{"compound": "copper (Cu)", "space_group": "Fm3̄m, #225", "system": "(100) cleavage with Mg replacing Cu atoms at the fracture plane, 1 Mg per 4 primitive in-plane unit cells (planar density 3.92 × 10¹⁴ cm⁻²), electrically neutral cell, fracture plane between layers initially 1.79 Å apart", "method": "r2SCAN meta-GGA", "rigid-body separation energy E_sep at a crack opening of 2.2 Å [J/m2]": 2.911, "unrelaxed W_sep at large separation [J/m2]": 3.248}